crystal  space group  functional  remark  net magnetization [μ_B/atom]
Pb2BI7  P1, No. 1  r²SCAN+rVV10  -  0.00
ThRu2P2  I4/mmm, No. 139  r²SCAN  -  0.00
ThPt6B2  P-6m2, No. 187  r²SCAN  -  0.00
CoMnSbO6  C2, No. 5  r²SCAN+U  -  0.00
gallium oxychloride (GaOCl)  Pca21, No. 29  r²SCAN  -  0.00
K4UO5  P-1  r²SCAN  -  0.00
TlZn25PS25  R3, No. 146  r²SCAN  -  0.00
Sc3CdO  Pm-3m  r²SCAN  -  0.00
Pd2Ag3Au4  C2/m  r²SCAN+rVV10  -  0.00
ZnAl2Ir2O7  R3m  r²SCAN  -  0.00
RhB3S3  Cm, No. 8  r²SCAN  -  0.00
CsIr2B2  I4/mmm, No. 139  r²SCAN+rVV10  -  0.00
Cs4ZnO3  Aea2, No. 41  r²SCAN  -  0.00
Lu2Pt  P-3m1  r²SCAN  -  0.00
HoPd2Si2  I4/mmm, No. 139  r²SCAN  4f moments left out  0.00
sulvanite-type copper vanadium selenide  -  r²SCAN+rVV10  -  0.00
Cu3VO4  I-42m  r²SCAN+rVV10  -  0.00
Y2Si4CN6  P63, No. 173  r²SCAN  -  0.00
LaReSi  P4/nmm, No. 129  r²SCAN  -  0.00
CsSrCu4Si2  P63/mmc, No. 194  r²SCAN+rVV10  -  0.00
Pb4Bi3Te9  R-3m, No. 166  r²SCAN  -  0.00
Fe2CoNi  P4/mmm, No. 123  PBE  -  2.00
LaRh3Al2  P6/mmm, No. 191  r²SCAN  -  0.00
BaPbO2  Pbcm, No. 57  r²SCAN+rVV10  -  0.00
ScZrO2Br2  Pmm2  HSE06+D3  -  0.00
rhodium dihydride (RhH2)  Fm-3m, No. 225  r²SCAN+rVV10  -  0.00
silver selenate (Ag2SeO4)  Fddd, No. 70  r²SCAN+D4  -  0.00
Eu2AsSe  P4/mmm, No. 123  r²SCAN+rVV10  -  3.27
Mg2CoNi2Si  C2/m  r²SCAN  -  0.23
Pb2InI5  I4/mcm, No. 140  r²SCAN+rVV10  -  0.00
TmCuPb  P63mc  r²SCAN  4f moments left out  0.00
Zr2AlSi  Amm2, No. 38  r²SCAN  -  0.00